{"compound": "(100)-oriented CsPb2F5 surface", "space_group": "I4/mmm, #139", "system": "9.4 Å thick layer", "method": "PBEsol", "remark": "doubtful: the cells may differ in a second way, such as a distortion that only some of them made, so their differences needn't come from the stated change", "surface energy [J/m2]": 0.15}
{"compound": "(11-20)-oriented LiSrP surface", "space_group": "P-6m2, #187", "system": "8.5 Å thick layer", "method": "r²SCAN", "surface energy [J/m2]": 0.89}
{"compound": "(11-20)-oriented Y4N3 surface", "space_group": "R-3m, #166", "system": "8.6 Å thick layer", "method": "r²SCAN", "surface energy [J/m2]": 1.89}
{"compound": "(010)-oriented Cu2CdGeSTe3 surface", "space_group": "Cm, #8", "system": "4.2 Å thick layer", "method": "PET-MAD-S 1.6 (machine-learned potential)", "surface energy [J/m2]": 0.39}
{"compound": "(110)-oriented Ti2CoGa surface", "space_group": "P4/mmm, #123", "system": "9.8 Å thick layer", "method": "r2SCAN+rVV10", "surface energy [J/m2]": 2.00}
{"compound": "SrCu2Sn", "space_group": "R-3m", "system": "(11-20) surface, 6.7 Å film", "method": "r²SCAN", "surface energy [J/m2]": 0.92}
{"compound": "CaPtAl4", "space_group": "Cmcm", "system": "(110) surface, 12.1 Å film", "method": "r2SCAN+SOC", "surface energy [J/m2]": 1.31}
{"compound": "(010)-oriented In2GaP2As surface", "space_group": "Cm, #8", "system": "6.1 Å thick layer", "method": "LDA", "remark": "doubtful: it includes the strain energy of another functional's geometry", "surface energy [J/m2]": 0.84}
{"compound": "(11-20)-oriented GdAl2Si2 surface", "space_group": "P-3m1, #164", "system": "8.3 Å thick layer", "method": "r²SCAN", "remark": "doubtful: it includes the strain energy of another functional's geometry", "surface energy [J/m2]": 1.17}
{"compound": "(11-20)-oriented RbCaCO3F surface", "space_group": "P-6m2, #187", "system": "5.1 Å thick layer", "method": "HSE12", "remark": "doubtful: it includes the strain energy of another functional's geometry", "surface energy [J/m2]": 0.39}
{"compound": "(11-20)-oriented Cu2Sb3 surface", "space_group": "R-3c, #167", "system": "14.0 Å thick layer", "method": "HISS", "remark": "doubtful: it includes the strain energy of another functional's geometry", "surface energy [J/m2]": 0.36}
{"compound": "(110)-oriented TiNb surface", "space_group": "I4/mmm, #139", "system": "4.9 Å thick layer", "method": "PBEsol", "surface energy [J/m2]": 2.08}
{"compound": "(11-20)-oriented CoCu2 surface", "space_group": "P-6m2, #187", "system": "6.2 Å thick layer", "method": "HSEsol", "remark": "doubtful: it includes the strain energy of another functional's geometry", "surface energy [J/m2]": 1.85}
{"compound": "(11-20)-oriented SnGe3Se3Te surface", "space_group": "R3m, #160", "system": "4.0 Å thick layer", "method": "r²SCAN", "surface energy [J/m2]": 0.19}
{"compound": "ScAuIn", "space_group": "P63/mmc", "system": "(10-10) surface, 8.3 Å film", "method": "PBEsol", "surface energy [J/m2]": 1.40}
{"compound": "(001)-oriented Ti2IrGe2 surface", "space_group": "C2/m, #12", "system": "8.4 Å thick layer", "method": "TM", "remark": "doubtful: it includes the strain energy of another functional's geometry", "surface energy [J/m2]": 1.69}
{"compound": "(010)-oriented In2Ga2BAs5 surface", "space_group": "Cm, #8", "system": "4.0 Å thick layer", "method": "MACE-MPA-0 (machine-learned potential)", "surface energy [J/m2]": 0.35}
{"compound": "La2NiAu2", "space_group": "C2/m", "system": "(010) surface, 8.0 Å film", "method": "vdW-DF3-opt2", "remark": "doubtful: it includes the strain energy of another functional's geometry", "surface energy [J/m2]": 1.22}
{"compound": "(100)-oriented ZrNbSb surface", "space_group": "Pnma, #62", "system": "11.0 Å thick layer", "method": "PBEsol", "surface energy [J/m2]": 2.30}
{"compound": "(110)-oriented In6HgTe4 surface", "space_group": "P-1, #2", "system": "12.1 Å thick layer", "method": "MACE-MPA-0 (machine-learned potential)", "surface energy [J/m2]": 0.15}
{"compound": "(10-10)-oriented scandium(III) sulfide surface", "space_group": "R-3c, #167", "system": "7.4 Å thick layer", "method": "r2SCAN+rVV10", "surface energy [J/m2]": 0.72}
{"compound": "In5N3P2", "space_group": "R3m", "system": "(11-20) surface, 5.6 Å film", "method": "r2SCAN+D3(BJ)-ATM", "surface energy [J/m2]": 0.96}
{"compound": "(110)-oriented Ta2SnO6 surface", "space_group": "C2/m, #12", "system": "10.6 Å thick layer", "method": "MACE-MPA-0 (machine-learned potential)", "remark": "doubtful: the cells may differ in a second way, such as a distortion that only some of them made, so their differences needn't come from the stated change", "surface energy [J/m2]": 0.53}
{"compound": "(100)-oriented Nb2Co2In surface", "space_group": "P4/mbm, #127", "system": "7.0 Å thick layer", "method": "HSE06", "remark": "doubtful: it includes the strain energy of another functional's geometry", "surface energy [J/m2]": 2.24}
{"compound": "(110)-oriented B2 TiRu surface", "space_group": "Pm-3m, #221", "system": "8.6 Å thick layer", "method": "PET-OMAD-S (machine-learned potential)", "surface energy [J/m2]": 2.61}
{"compound": "(11-20)-oriented Ti4C2PSe surface", "space_group": "P-6m2, #187", "system": "4.8 Å thick layer", "method": "SOGGA", "remark": "doubtful: it includes the strain energy of another functional's geometry", "surface energy [J/m2]": 2.51}
{"compound": "(11-20)-oriented SmTlS2 surface", "space_group": "R-3m, #166", "system": "4.1 Å thick layer", "method": "r²SCAN", "remark": "doubtful: it includes the strain energy of another functional's geometry", "surface energy [J/m2]": 0.50}
{"compound": "(010)-oriented SrMg5In6 surface", "space_group": "Cmmm, #65", "system": "14.2 Å thick layer", "method": "HSE06", "remark": "doubtful: it includes the strain energy of another functional's geometry", "surface energy [J/m2]": 0.68}
{"compound": "(0001)-oriented CaMg3Cu3 surface", "space_group": "P63/m, #176", "system": "10.6 Å thick layer", "method": "HSE03", "remark": "doubtful: it includes the strain energy of another functional's geometry", "surface energy [J/m2]": 0.83}
{"compound": "GdHg", "space_group": "Pm-3m", "system": "(110) surface, 15.7 Å film", "method": "CHGNet 0.3.0 (machine-learned potential)", "surface energy [J/m2]": 0.45}
{"compound": "(100)-oriented Ag7Cu2 surface", "space_group": "C2/m, #12", "system": "17.3 Å thick layer", "method": "EAM (force field)", "surface energy [J/m2]": 1.13}
{"compound": "(100)-oriented Ba2TaS2Se2 surface", "space_group": "I4/mmm, #139", "system": "11.9 Å thick layer", "method": "r²SCAN", "surface energy [J/m2]": 0.57}